We ran r²SCAN+rVV10 with HSE06 band edges on a film of MnF2(101) [P42/mnm] on Ba5Ta4O15(0001) [P-3m1] and found that its valence-band offset (MnF2 minus Ba5Ta4O15) is 0.11 eV and its conduction-band offset (MnF2 minus Ba5Ta4O15) is 0.58 eV. When NiSi(011) [Pnma] on As(0001) [R-3m] is calculated with r²SCAN+rVV10, the ideal work of separation is 1.05 J m⁻², the shortest interatomic distance across the interface is 2.28 angstrom and the contact potential difference Φ(NiSi) − Φ(As) is 0.34 eV. When YSi(111) [Cmcm] on Fe4N(110) [Pm-3m] is calculated with r²SCAN+rVV10, the ideal work of separation is 3.04 J m⁻², the shortest interatomic distance across the interface is 2.33 angstrom and the contact potential difference Φ(YSi) − Φ(Fe4N) is -0.08 eV. When YB2 on Ge(001) is calculated with r²SCAN with HSE06 band edges (remark: this method failed its lab check), the n-SBH is 0.15 eV and the p-SBH is 0.50 eV. When a film of SrZn2P2(10-11) [P-3m1] on Ba2SnO4(001) [I4/mmm] is calculated with r²SCAN+rVV10 with HSE06 band edges, the valence-band offset (SrZn2P2 minus Ba2SnO4) is 3.21 eV and the conduction-band offset (SrZn2P2 minus Ba2SnO4) is 0.23 eV. We ran r²SCAN+rVV10 with HSE06 band edges on monolayer HfS2 on Cu3Au(111) (remark: this method failed a lab check: a barrier's change between two contacts, against spectra) and found that its n-SBH is 0.277 eV and its p-SBH is 1.777 eV. We ran r²SCAN with HSE06 band edges on TaGe2 on ZnTe(110) (remark: this method failed a lab check: a barrier's change between two contacts on one III–V crystal; this method failed a lab check: a barrier's change between two nitrides or other such compounds on Si or Ge) and found that its n-SBH is 1.16 eV and its p-SBH is 0.80 eV. We ran r²SCAN+rVV10 with HSE06 band edges on a film of MgF2(100) [P42/mnm] on CaSc2O4(001) [Pnma] and found that its valence-band offset (MgF2 minus CaSc2O4) is -3.47 eV and its conduction-band offset (MgF2 minus CaSc2O4) is 0.97 eV. When Cr on InP(001) is calculated with r²SCAN with HSE06 band edges (remark: this method failed a lab check: a barrier's change between two contacts on one III–V crystal; this method failed a lab check: a barrier's change between two nitrides or other such compounds on Si or Ge), the n-SBH is 0.38 eV and the p-SBH is 0.96 eV. In experiments on Cr on InP, the Schottky barrier for electrons is 0.45 eV (300 K, n-type; average where reported values spread). When CdPSe3 on WS2 is calculated with r²SCAN+rVV10 with HSE06 band edges, the conduction-band offset (CdPSe3 minus WS2) is -0.060 eV. We ran r²SCAN+rVV10 with HSE06 band edges on a W(110) [Im-3m]/CdZnTe2(100) [P-4m2] [zincblende (110)] stack (remark: this method failed a lab check: a barrier's change between two metals on one substrate) and found that its n-SBH is -0.02 eV and its p-SBH is 1.55 eV. When Ti3AlN(100) [Pm-3m] on La10Si8O3(10-10) [P6/mmm] is calculated with r²SCAN+rVV10, the ideal work of separation is 1.98 J m⁻², the shortest interatomic distance across the interface is 2.51 angstrom and the contact potential difference Φ(Ti3AlN) − Φ(La10Si8O3) is 1.09 eV. When a Ni3Se2(10-11) [R32]/Ar(100) [Fm-3m] stack is calculated with r²SCAN+rVV10 with HSE06 band edges (remark: this method failed a lab check: a barrier's change between two metals on one substrate), the n-SBH is 3.87 eV and the p-SBH is 6.54 eV. When MoN(11-20) [P63mc] on Nb2O5(100) [C2/c] is calculated with r²SCAN+rVV10 (remark: this method failed a lab check: work of separation), the ideal work of separation is 2.47 J m⁻². We ran r²SCAN+rVV10 on TaRu(111) [P4/mmm] on PbTiO3(100) [P4mm] (remark: this method failed a lab check: work of separation) and found that its ideal work of separation is 3.12 J m⁻². When a NiSi2(111) [Fm-3m]/SrZnO2(001) [Pnma] stack is calculated with r²SCAN+rVV10 with HSE06 band edges (remark: this method failed a lab check: a barrier's change between two metals on one substrate), the n-SBH is -0.05 eV and the p-SBH is 3.91 eV. When TaN on CdTe(001) is calculated with r²SCAN with HSE06 band edges (remark: this method failed a lab check: a barrier's change between two contacts on one III–V crystal; this method failed a lab check: a barrier's change between two nitrides or other such compounds on Si or Ge), the n-SBH is 0.41 eV and the p-SBH is 0.83 eV. We ran r²SCAN+rVV10 on P63/mmc Er(10-10) on P-6m2 WC(10-10) and found that its ideal work of separation is 4.13 J m⁻², its shortest interatomic distance across the interface is 2.40 angstrom and its contact potential difference Φ(Er) − Φ(WC) is -1.92 eV. When Pmc21 InGaN2(010) [wurtzite (10-10)] on Pbcn MgNb2O6(100) is calculated with r²SCAN+rVV10, the ideal work of separation is 1.84 J m⁻², the shortest interatomic distance across the interface is 1.98 angstrom and the interface dipole is 1.36 eV. When crystalline AlOs on a-HfO2, with 2 O/nm² at the interface is calculated with r²SCAN with HSE06 band edges (remark: a learned potential made the glass; doubtful), the p-SBH is 3.656 eV. When BaS(100) [Fm-3m] on RuSi(100) [P213] is calculated with r²SCAN+rVV10, the ideal work of separation is 1.63 J m⁻², the shortest interatomic distance across the interface is 2.41 angstrom and the interface dipole is -1.47 eV. We ran r²SCAN+rVV10 with HSE06 band edges on monolayer HfSeS stacked on monolayer ZrSSe (remark: this method failed a lab check: barrier for holes) and found that its valence-band offset (ZrSSe minus HfSeS) is -0.182 eV. When I41/amd SrCu2O2(100) on P-3m1 HfS2(0001) is calculated with r²SCAN+rVV10 with HSE06 band edges, the valence-band offset (SrCu2O2 minus HfS2) is 0.66 eV and the conduction-band offset (SrCu2O2 minus HfS2) is 1.91 eV. When Sn(100) on top of Si-ended Mo3Si(110) is calculated with r²SCAN+rVV10, the ideal work of separation is 1.50 J m⁻², the contact angle (CA) is 0 deg and the interfacial spacing d is 1.96 angstrom.